Simulation summary

hybrid DFT (HSE06) run on AsSeI (P3m1) finished: computed minimum direct band gap = 1.75 eV
hybrid DFT (HSE06) run on TlInF4 (Cmcm) finished: computed minimum direct band gap = 4.85 eV, ρ = 5.77 g cm⁻³, decomposition energy ΔE_d (compound minus competing phases) = 11 meV per atom
r²SCAN+D4 run on (SCl3)(SO3Cl) (P3) finished: computed minimum direct band gap = 2.24 eV
hybrid DFT (HSE06) run on KAlTe2 (I-42d) finished: computed minimum direct band gap = 3.04 eV, ρ = 3.62 g cm⁻³
hybrid DFT (HSE06) run on pyrochlore mercury pyroantimonate finished: computed minimum direct band gap = 1.74 eV
hybrid DFT (HSE06) run on BaZnAs2 (Imm2) finished: computed minimum direct band gap = 0.56 eV
r²SCAN+U run on Be2MnO3 (Cmc21) finished: computed minimum direct band gap = 4.30 eV
hybrid DFT (HSE06) run on lautite (CuAsS) (Pnma) finished: computed minimum direct band gap = 0.95 eV